Computed values

With r2SCAN, we obtain for a neutral Al-on-In antisite in InBAlAs3 (Imm2) (30-atom cell, from the pure elements) (remark: doubtful: it includes the strain energy of another functional's geometry) an energy of formation of -0.80 eV.
As measured, Bi2Te3 (R-3m) has a band gap of 0.13 eV (tetradymite-type, 300 K). With HSE06, we obtain for bismuth(III) telluride (Bi2Te3) (R-3m, no. 166) a calculated band gap of 0.55 eV.
Experiment gives SnO2 (P42/mnm) an ionisation energy of 7.9 eV. Calculations on the (100) face of stannic oxide (SnO2) (P4_2/nmc, no. 137) (slab thickness = 10.8 Å) with RPBE yield an ionization energy of 6.51 eV.
Measurements on Tl (phase not stated) find a mean surface energy of 0.562 J/m² (525 to 559 K). With RPBE, we obtain for the (111) surface of Tl (Im-3m) (12.6 Å film) (remark: doubtful: it includes the strain energy of another functional's geometry) a γ_surf of 0.13 J m-2.
Calculations on the (11-20) face of Sn2CuAu (P-3m1, no. 164) (slab thickness = 4.3 Å) with PBEsol yield a density of states N(E) averaged over approximately EF ± 0.2 eV of 0.602 states/eV per atom.
With PBEsol, we obtain for Na8Se3S (Pm-3m, no. 221) a volume of 25.0 A^3/atom.
With r2SCAN+D3(BJ), we obtain for an isolated sheet of Bi3SbSeTe5 (Cm, no. 8) (N = 2 layers) a directionally averaged hole effective mass (harmonic mean) of 0.901 m₀.
Calculations on the (010) face of monoclinic TaBiBa2O6 (slab thickness = 6.0 Å) with SevenNet-l3i5 (machine-learned potential) yield a γ_surf of 0.45 J m-2.